DFT results

In experiments on OSZr (P213), a = 5.7 Å (cubic). Calculations on cubic OSZr with GGA-PBEsol (remark: doubtful) yield an average nearest-neighbor distance of 2.237 Å, a lattice constant a of 5.668 Å and a ⟨d⟩ from the Zr site to its 3 NNs of 2.068 Å.
Calculations on AlTa [No. 123] with r²SCAN yield an electronic density of states near the Fermi level (within about 0.2 eV) of 0.384 states/eV per atom and an average v<sub>F</sub> of 6.150 10⁵ m/s.